c-Si, Fe$_{i}$–Ga$_{Si}$, charge +1, spin 2, about Cs symmetry, nucleus: Si with 3 Si at 2.35 to 2.40 Å, 1 Ga at 2.49 Å and 1 Fe at 2.62 Å, 2.62 Å from the atom with the most spin, mean of 2 alike by HSE06 hybrid DFT => Voronoi spin population of the atom 0.082 electrons, integrated s spin density inside the atomic PAW sphere 0.005 electrons, net p-electron spin within the atom's projector augmented-wave sphere 0.034 electrons, d contribution to the site's PAW-sphere spin magnetisation 0.001 electrons